First-principles data

According to PBE, FeZn13 (space group C2/m) (+1.6% biaxial strain in the (001) plane, other dimensions held) has a mean density of states in a window of roughly ±0.4 eV centred on E_F of 0.287 states/eV per atom. At the MACE-MPA-0 (machine-learned potential) level, Mn2Pt3Ni3 (space group Pmmm, #47) shows a lowest zone-centre optic mode frequency (negative when imaginary) of 96.48 cm⁻¹. According to r2SCAN+rVV10, IrPt2Ni5Si8 (space group Pm, #6) (ε_biax = +2.4% in the (001) plane) has an average volume per atom of 13.3 Å3/atom. According to GFN1-xTB (tight binding), AgCuBr2 (space group R3m, #160) (uniaxial strain ε = +0.75% along [0001]) (remark: doubtful) has a harmonic average of the effective mass of holes over crystal directions of 2.587 m0. According to rigid-ion Morse (force field), Sr2SnTiO6 (space group P4/mmm, #123) has an average volume per atom of 12.8 Å3/atom. According to PBE+D3(BJ), CuSbPBr (space group P3m1, #156) has an average volume per atom of 21.5 Å3/atom. At the r2SCAN+D3(BJ) level, Ga2S2Te (space group I4_1md, #109) shows an average volume per atom of 25.4 Å3/atom. At the PBEsol level, PdAuSn8 (space group C222, #21) shows an average volume per atom of 24.1 Å3/atom.